Simulation summary

| compound | symmetry | functional | remark | mixing enthalpy with respect to P312 CsZnInCl6 and P312 CsZnInBr6 [meV/atom] |
|---|---|---|---|---|
| CsZnInBr5Cl | P1 | B1WC | doubtful: it includes the strain energy of another functional's geometry | 0.188 |